PdPtSi2 (space group Pmn21)
functional: r²SCAN
average volume per atom: 14.9 Å^3/atom

Ba2Sr2Se3Te (space group I4/mmm)
functional: PBEsol
average volume per atom: 34.6 Å^3/atom

PtCu2 (space group P-3m1)
functional: r2SCAN+D3(BJ)-ATM+SOC
average volume per atom: 12.9 Å^3/atom

TaNbCr3Co (space group P2/m)
functional: SevenNet-l3i5 (machine-learned potential)
average volume per atom: 13.6 Å^3/atom